AgCdPd12Pt2 [I4/mmm, No. 139] by PBEsol → V/N 14.9 Å^3/atom
SnCoMn2 [F-43m, No. 216], Ni_Mn center (next to 4 Co and 4 Mn), 1/16 substitution by HSE03 → mean density of states in a window of roughly ±0.4 eV centred on EF 0.266 states/eV per atom, spin polarisation near the Fermi level 1.07 %, M_tot per cell 68.71 Bohr magnetons, largest local magnetic moment (spin contribution) 3.920 Bohr magnetons
Pt5Cr [P4/mmm, No. 123] by HSE06 → net magnetization 0.31 Bohr magnetons per atom
GaInS2(100) slab [C2/c, No. 15], 11.7-Å-thick slab by r²SCAN+SOC → E_vac − E_VBM 5.14 eV
AlAu5Mn [P4/mmm, No. 123], Re_Mn center, 1/4 substitution by r2SCAN → ΔE_sub 3.65 eV
ZnAgRbSe2 [C2/m, No. 12], Pb_Ag center, 1/6 substitution by PBEsol → M_tot per cell 1 Bohr magnetons, largest local magnetic moment (spin contribution) 0.272 Bohr magnetons
Ni3Co2Si10 [I4/mmm, No. 139], Sb_Si center (site 3 of 3), 10% Sb doping by HSE06 → mean density of states in a window of roughly ±0.4 eV centred on EF 0.234 states/eV per atom
Al8Pt5Ru3 [Pm-3m, No. 221] by r2SCAN → mass density 11.25 g/cc, average nearest-neighbour interatomic distance 2.610 Å, lattice parameter a 6.042 Å, average distance d_avg from Ru to the 8 nearest atoms 2.612 Å, average distance d_avg from Pt to the 8 nearest atoms 2.619 Å